DFT results

N on O's site near the interface of amorphous HfO2 on amorphous In2O3, 5.5 Å into the amorphous In2O3 from interface 1 | TASK (remark: one site in one model; shallow levels aren't counted; includes a wider rearrangement of the stack; a lower state of another sort isn't counted) | lowest-formation-energy charge state with the Fermi level at the valence band edge of amorphous In2O3 7 e | q at EF = E_CBM of amorphous In2O3 4 e